First-principles data

ZrIrAs (space group Pnma, orthorhombic) by r²SCAN+rVV10 => formation energy -1.00 eV/atom
Na$_7$InS$_3$ (space group I4/mmm, tetragonal), wavelength: 633, thickness: 10 by PBEsol, for the best-conducting or the mean polarisation => lowest plasmon energy for the most conductive or the average polarisation 2.02 eV
KAcSn2O6 (space group Cm) by HSE06 => calculated band gap E$_g$ 3.07 eV
Sr3PbS4 (space group I4/mmm) by r2SCAN => m$_e$* 0.28 m₀